interstitial H near the interface of amorphous HfO2 on amorphous Al2O3, 4.5 Å into the amorphous HfO2 from interface 2, bonded to 1 O at charge +1, bonded to 2 Hf at charge -1
functional: HISS
remark: one site in one model; not converged with the cell's size; the same calculation in HSE06 missed its lab check
transition level above valence band of amorphous HfO2 (+1/-1): 4.01 eV

V_O + H near the interface of a-HfO2 on a-SiO2, in the amorphous HfO2, 1.2 Å away from interface 1
functional: TASK
remark: one site in one model; a metastable level in HSE06; the same calculation in HSE06 missed its lab check
transition level above valence band of amorphous HfO2 (+1/0): 4.26 eV